DFT results

[DFT-PBE] Ba3ZrNb2O9 in Cmmm, orthorhombic: formation energy = -3.2 eV per atom
[DFT-HSE06] YSc2AlN4 in R-3m: calculated band gap = 1.2 eV
[PET-MAD-S 1.6 (machine-learned potential)] WTa3Si4 in Pmm2, orthorhombic (remark: doubtful: it relaxed to a cell whose proportions differ from the given one's by over 8%): lowest optical phonon at the zone centre (negative if imaginary) = 99.49 cm⁻¹
[PET-OMat-S (machine-learned potential)] LuIn2Bi2As in P-6m2, hexagonal, under an applied pressure of 1 GPa: volume = 36 Å³ per atom
[PBE+D3(BJ)] CuBr2 (cupric bromide) in C2/m, monoclinic, (001) in-plane biaxial strain of -0.8%: calculated band gap = 0.0 eV
[DFT-PBE] Ni13Hg6Tl3 in P-3m1, trigonal: largest spin moment on one atom = 0.000 μB
[PET-OMat-S (machine-learned potential)] Heusler compound CrRu2Si (remark: not the ground state): formation energy = -0.4 eV per atom
[PET-OMAD-S (machine-learned potential)] MgZnW2O8 in P2, monoclinic, (001) in-plane biaxial strain of +3%: energy relative to the unstrained cell = 12.84 meV/atom, mean in-plane stress, positive in tension = 5.800 GPa
[DFT-PBEsol] KYF4 (potassium yttrium tetrafluoride) in R-3m, rhombohedral: bulk modulus = 55 GPa
[DFT (LDA)] ordered Mg0.5Zn0.5O in Cm, monoclinic (remark: doubtful: it includes the strain energy of another functional's geometry): energy relative to the P3m1 order = 0.532 meV/atom
[DFT-r2SCAN] KAl4O6I in P6/mmm: volume = 21 Å³ per atom
[DFT-PBEsol] Li2VSe2 in Fmm2, -1% biaxial strain in the (001) plane: density of states within about 0.2 eV of the Fermi level = 0.532 states/eV per atom, spin polarisation near the Fermi level = 89.59 %, largest spin moment on one atom = 2.402 μB, energy relative to the unstrained cell = 0.986 meV/atom, mean in-plane stress, positive in tension = -0.696 GPa